First-principles data

- Al$_{3}$InP$_{4}$ [No. 215], Ge on the Al site, chemically ordered alloy: DD-RSH-CAM distance from the Ge atom to its nearest neighbour, P (charge -1) 2.53 Å, displacement of the Ge atom from the lattice site (charge -1) 0.03 Å